Computed values

According to r²SCAN with HSE06 band edges, cobalt replacing tantalum (Co_Ta) in M-TbTaO4 has a zero phonon line (electron capture at charge -1) of 3.26 eV, a relaxation energy (electron capture at charge -1) of 0.89 eV, a mean phonon energy (electron capture at charge -1) of 67 meV, a lower bound on the Huang Rhys factor (electron capture at charge -1) of 13.2, a classical barrier to nonradiative capture (electron capture at charge -1) of 1.58 eV and an emission peak if radiative (electron capture at charge -1) of 2.37 eV. According to HSE06 hybrid DFT, O on P's site in In4AsP3 (P-43m) has a transition level above valence band (+1/0) of 1.08 eV, a transition level below conduction band (+1/0) of 0.06 eV, a transition level above valence band (0/-1) of 1.12 eV and a transition level below conduction band (0/-1) of 0.02 eV. At the r²SCAN with HSE06 band edges level, a missing cadmium atom (v_Cd) in cubic ordered Mg0.25Cd0.75O (P-43m) (growth conditions most conducive to defect formation) shows a formation energy with Fermi level at valence band top (charge +4) of 2.98 eV, a formation energy with Fermi level at valence band top (charge +1) of 3.94 eV, a formation energy with Fermi level at valence band top (charge -1) of 5.52 eV and a formation energy with Fermi level at valence band top (charge -2) of 7.11 eV. At the PBE0 level, Be on B's site next to C on B's site in h-BN (P63/mmc) shows a binding energy (positive if they attract) (Be_B(-1) + C_B(+1) → Be_B–C_B(0)) of 1.45 eV and a binding energy (positive if they attract) (Be_B(-1) + C_B(0) → Be_B–C_B(-1)) of 0.21 eV.